Computed values

Q: What does r2SCAN+rVV10 with HSE06 band edges give for a native selenium interstitial in monoclinic GeSeS [P2$_1$/c]?
A: The 0–0 transition energy for electron capture starting from charge state +1 is 2.12 eV, the Franck–Condon shift for electron capture at charge +1 is 0.26 eV, the mean phonon energy E$_{ph}$ for capture of an electron by the +1 charge state is 25 meV, the lower bound on the Huang–Rhys factor S for electron capture in charge state +1 is 10.3, the classical nonradiative multiphonon (NMP) barrier for electron capture in charge state +1 is 3.30 eV and the PL band maximum ħω_max for radiative capture of a CBM electron in charge state +1 is 1.86 eV.

Q: What does r2SCAN with HSE06 band edges give for interstitial H in spinel ZnIn2O4 [Fd-3m] (in the growth that favours it most)?
A: The defect formation energy E^f for a mid-gap Fermi level is -0.15 eV.

Q: What does PBE0 give for a fluorine substitutional on oxygen paired with a lithium substitutional on zinc in wurtzite zinc oxide (remark: Li_Zn probably holds its hole too weakly here)?
A: The association energy (energy released on pairing) for F$_{O}$ (q = +1) + Li$_{Zn}$ (q = -1) -> (F$_{O}$–Li$_{Zn}$) (q = 0) is 0.90 eV.

Task: estimate the DFT-HSE06 result for a substitutional boron atom paired with a substitutional sulfur atom in germanium-I (remark: shallow levels aren't counted).
Answer: max. stable charge state 1 e and lowest charge at which the defect is stable 0 e

Q: What does DFT-r2SCAN give for a dilute Sb impurity in Ti3P-type Nb$_3$Si (remark: it replaces Si; with a chemical potential of -1.97 eV for the replaced atom)?
A: The solution energy E$_{sol}$ (elemental solute reference) is -0.44 eV.

Q: What does DFT-r2SCAN give for the (101) surface of ruthenarsenite (ruthenium arsenide) (top layer As, then As and 2 Ru)?
A: The surface formation energy is 1.26 J/m2.

Task: estimate the DFT-r2SCAN result for the (001) surface of orthorhombic SrCu$_3$O$_4$ [Cmmm] (top layer a half layer of Sr, then Cu$_3$O$_4$, from the bulk band edges).
Answer: ionization potential 2.18 eV

Q: What does DFT-HSE06 give for the (11$\bar{2}$0) surface of hexagonal Cs$_2$NaC$_6$N$_9$ [P6$_3$/m] (top layer N, then a half layer of C$_4$N$_4$, a half layer of C$_4$N$_4$, N and N, from the bulk band edges)?
A: The ionization potential is 7.35 eV.